First-principles data

formula & case & functional & sulfur–oxygen bond distance in the defect center [Å] \\
\hline
monoclinic gallium oxide & S on the O site (SO), charge +2, at a 3-fold site of O, C1 symmetry & RPBE at r2SCAN's lattice & 1.708 \\